Computed values

Q: What does LAK on r²SCAN geometries give for a Zn atom (bonded to 4 O; 2.67 Å from the defect) at interstitial H (charge +1; as a hydroxyl; nearest metals Zn at 2.3 Å, Zn at 2.6 Å, Zn at 2.6 Å, Zn at 2.7 Å and Ga at 2.8 Å) in amorphous form of InGaZnO$_{4}$ (remark: such values missed their lab check; a learned potential made the glass)?
A: The C_Q (e²qQ/h) of ⁶⁷Zn is 29.7 MHz.